Calculated properties

SevenNet-l3i5 (machine-learned potential) predicts that rhombohedral PbZrO3 [R3m] has a formation enthalpy of -2.43 eV atom⁻¹.